Calculations on a neutral missing W atom (next to 4 Mo and 4 W) in W4Mo3 (C2/m) (28-atom cell) with r²SCAN yield an electronic DOS in a window of about ±0.4 eV centered on the Fermi energy of 0.506 states/eV per atom.
Calculations on W3GeSi5 (Fmm2) with r2SCAN+D3(BJ) yield an electronic DOS in a window of about ±0.4 eV centered on the Fermi energy of 0.111 states/eV per atom.
With HSE, we obtain for a (110)-oriented surface of LaOH (F-43m) (9.9 Å film) a distance between the top and bottom atomic planes of the slab of 8.534 Å and a smallest interatomic separation of 2.298 Å.
With r²SCAN, we obtain for MoOCl3 (molybdenum trichloride oxide) (P21/c) a maximum local spin moment of 0.453 μ_B.